Ni1 Ru2 Si6 [No. 164] by DFT-LDA -> formation enthalpy -0.4 eV/atom
Ga1 Ge1 O6 Si1 [No. 3] by DFT (PBEsol) (remark: doubtful: it includes the strain energy of another functional's geometry) -> formation enthalpy -1.7 eV/atom